formula; case; method; remark; equilibrium charge state for E_F = E_VBM of a-InGaZnO₄ [e]; most stable charge state when E_F lies at the CBM of a-InGaZnO₄ [e]
N on O's site near the interface of amorphous Al2O3 on amorphous InGaZnO4; 5.2 Å into the amorphous Al2O3 from interface 2, at a site bonded to 3 Al; r2SCAN; "one site in one model; shallow levels aren't counted; a nearby site is lower; a lower state of another sort isn't counted; includes a wider rearrangement of the stack; a more oxidized form may be more stable"; 5; 0.00
near-interfacial O_i defect in an a-HfO₂/a-InGaZnO₄ stack; 0.8 Å into the amorphous InGaZnO4 from interface 2, bonded to 1 Hf + 1 In + 1 O at charge +1, bonded to 1 Ga + 2 Hf at charge -2; HSE06; "one site in one model; shallow levels aren't counted"; 1; 0.00
N_O defect near the interface between amorphous SiO₂ and the amorphous InGaZnO₄ beneath it; 3.0 Å into the amorphous InGaZnO4 from interface 1; HISS; "one site in one model; shallow levels aren't counted; includes a wider rearrangement of the stack; a more oxidized form may be more stable"; 5; -1